We ran HSE06 + one-dimensional multiphonon theory on the Li_i–Ti_Hf pair in monoclinic HfO2 (spin-polarized, total moment 0 μB at charge state +1 and 1 μB at charge state 0) (remark: from an extrapolated curve; other routes probably dominate; depends on where the coupling is taken; such values missed their lab check badly, and real capture can be far faster) and found that its σn(T = 300 K) for direct multiphonon capture of an electron at a defect of charge +1 is 4.3e-17 cm², its σn(T = 150 K) for direct multiphonon capture of an electron at a defect of charge +1 is 1.9e-17 cm², its σn(T = 450 K) for direct multiphonon capture of an electron at a defect of charge +1 is 1.2e-16 cm², its electron capture coefficient Cn at 300 K by direct multiphonon capture, initial charge state +1 is 4.1e-10 cm³/s and its apparent activation energy for thermally activated electron capture, from σn(T) near 300 K, capture at charge +1 is 0.06 eV.